Calculated properties

formula & space group & case & functional & remark & result \\
\hline
AlB3N4 & P-43m & - & GGA-PBEsol & - & minimum optical phonon frequency ω$_{min}$ at the Γ point (imaginary modes negative) 452.7 cm^-1; direction-averaged lattice contribution to the thermal conductivity at 300 K 138.9 W/(m K); mean phonon thermal conductivity κ$_{ph}$ at 300 K, excluding phonon-isotope scattering 146.4 W/(m K) \\
In$_{2}$PbI$_{4}$ & C2/m & - & GGA-PBEsol & - & minimum optical phonon frequency ω$_{min}$ at the Γ point (imaginary modes negative) 29.05 cm^-1; mean electronic dielectric constant ε$_{∞}$ 6.452; directionally averaged long-wavelength refractive index 2.540 \\
NaInS$_{2}$ & R3m & - & PET-OMat-S (machine-learned potential) & - & minimum optical phonon frequency ω$_{min}$ at the Γ point (imaginary modes negative) 98.05 cm^-1 \\
lithium thiophosphate (Li$_{3}$PS$_{4}$) & P$\bar{4}$3m & - & GGA-PBEsol & - & minimum optical phonon frequency ω$_{min}$ at the Γ point (imaginary modes negative) 83.70 cm^-1; direction-averaged lattice contribution to the thermal conductivity at 300 K 2.991 W/(m K); mean phonon thermal conductivity κ$_{ph}$ at 300 K, excluding phonon-isotope scattering 2.997 W/(m K) \\
AgCu$_{2}$AsTe$_{4}$ & Pmn2$_{1}$ & - & MACE-MPA-0 (machine-learned potential) & - & minimum optical phonon frequency ω$_{min}$ at the Γ point (imaginary modes negative) 30.21 cm^-1 \\
ordered Mg$_{0.5}$Hg$_{0.5}$S & Pmc2$_{1}$ & - & r²SCAN & - & minimum optical phonon frequency ω$_{min}$ at the Γ point (imaginary modes negative) 23.63 cm^-1; direction-averaged lattice contribution to the thermal conductivity at 300 K 1.799 W/(m K); mean phonon thermal conductivity κ$_{ph}$ at 300 K, excluding phonon-isotope scattering 1.826 W/(m K) \\
Hf5Al & Cmmm & - & PET-MAD-S 1.6 (machine-learned potential) & - & minimum optical phonon frequency ω$_{min}$ at the Γ point (imaginary modes negative) 86.86 cm^-1 \\
ordered In$_{0.4}$Al$_{0.6}$P$_{0.8}$As$_{0.2}$ & R3m & lattice parameters set to In$_{2}$Ga$_{3}$P$_{4}$As values & GGA-PBEsol & - & minimum optical phonon frequency ω$_{min}$ at the Γ point (imaginary modes negative) 39.27 cm^-1 \\
lanthanum ferrite (LaFeO$_{3}$) & Imma & - & PET-OMat-S (machine-learned potential) & - & minimum optical phonon frequency ω$_{min}$ at the Γ point (imaginary modes negative) 87.46 cm^-1 \\
K$_{2}$RbYI$_{6}$ & R3 & - & PET-MAD-S 1.6 (machine-learned potential) & - & minimum optical phonon frequency ω$_{min}$ at the Γ point (imaginary modes negative) 26.31 cm^-1 \\
CsHg2 & Imma & - & PET-OMat-S (machine-learned potential) & doubtful: it relaxed to a cell whose proportions differ from the given one's by over 8% & minimum optical phonon frequency ω$_{min}$ at the Γ point (imaginary modes negative) 18.30 cm^-1 \\
ScRuGa$_{5}$ & P4/mmm & - & HISS & - & minimum optical phonon frequency ω$_{min}$ at the Γ point (imaginary modes negative) 93.51 cm^-1 \\